{"formula": "SrAmHfTiO6", "sg": "F-43m, No. 216", "xc": "r2SCAN+U", "n(Am 6d) per atom summed over filled states": 0.9, "occupied Am 6d band center relative to the Fermi level [eV]": -5.63, "n(Am 5f) per atom summed over filled states": 6.8, "occupied Am 5f band center relative to the Fermi level [eV]": -0.32, "n(Hf 5d) per atom summed over filled states": 1.8, "occupied Hf 5d band center relative to the Fermi level [eV]": -6.34}
{"formula": "Ag2Zn3", "sg": "C2/m, No. 12", "xc": "r2SCAN", "imaginary part of the interband dielectric function at 0.5 eV": 64, "imaginary part of the interband dielectric function at 0.75 eV": 28, "imaginary part of the interband dielectric function at 1 eV": 22, "imaginary part of the interband dielectric function at 1.25 eV": 19, "imaginary part of the interband dielectric function at 1.5 eV": 15, "imaginary part of the interband dielectric function at 2 eV": 16}
{"formula": "NaSrInF6", "sg": "P-31c, No. 163", "xc": "r2SCAN", "distance between the nearest indium and fluorine atoms [Å]": 2.08, "distance between the nearest sodium and fluorine atoms [Å]": 2.27, "distance between the nearest strontium and fluorine atoms [Å]": 2.44}
{"formula": "KIn3O2F6", "sg": "P-3m1, No. 164", "xc": "r2SCAN", "energy separation between the two highest valence bands [eV]": 0.32}